copper zinc germanide Cu6Zn5Ge (space group P2/m), neutral missing Cu atom (next to 4 Cu, 2 Ge and 6 Zn), vs. pure elements, 24 atoms/cell / PBEsol / ΔEf: 0.49 eV
ordered InAs0.25Sb0.75 (space group P-1), neutral antisite Sb on the As sublattice, vs. pure elements, 32 atoms/cell / SevenNet-l3i5 (machine-learned potential) (remark: doubtful) / ΔEf: 0.03 eV
Mg2BeCd3Te6 (space group P3m1), neutral Te-on-Be antisite, 48-atom cell, from the pure elements / r²SCAN / ΔEf: 1.50 eV
intermetallic LaZnAl (space group Pnma), neutral O in an interstitial position, vs. pure elements, 24 atoms/cell / r²SCAN / ΔEf: -4.41 eV
intermetallic CoPt2Ni (space group Pmm2), neutral antisite Pt on the Ni sublattice, vs. pure elements, 32 atoms/cell / r²SCAN+rVV10 (remark: doubtful: it includes the strain energy of another functional's geometry) / ΔEf: -0.06 eV
Al3 As2 Ga1 P2 (space group Amm2), neutral missing As atom, vs. pure elements, 32 atoms/cell / PET-OMat-S (machine-learned potential) / ΔEf: 3.44 eV
magnesium lead selenide MgPb2Se3 (space group P-3m1), neutral missing Se atom (site 3 of 4), vs. pure elements, 48 atoms/cell / LDA (remark: doubtful: it includes the strain energy of another functional's geometry) / ΔEf: 2.33 eV
tin indium gold sulfide Sn2In3AuS8 (space group R3m), neutral missing Sn atom (4-fold site), vs. pure elements, 28 atoms/cell / HSE06 (remark: doubtful: it includes the strain energy of another functional's geometry) / ΔEf: 0.58 eV
PtPdSi2 (space group P21/m), neutral Si vacancy (site 2 of 2), 32-atom cell, from the pure elements / r²SCAN / ΔEf: 0.62 eV
chalcopyrite CuGaSe2 (space group I-42d), neutral native Ga interstitial, vs. pure elements, 32 atoms/cell / LDA (remark: doubtful: it includes the strain energy of another functional's geometry) / ΔEf: 2.22 eV
Pt3 S1 Se7 Ti1 (space group Cm), neutral missing Pt atom (site 1 of 3), vs. pure elements, 24 atoms/cell / SevenNet-0+D3(BJ) (machine-learned potential) / ΔEf: 2.18 eV
intermetallic TaFe2Al (space group P4/mmm), neutral antisite Ta on the Al sublattice, vs. pure elements, 32 atoms/cell / LDA (remark: doubtful: it includes the strain energy of another functional's geometry) / ΔEf: 0.78 eV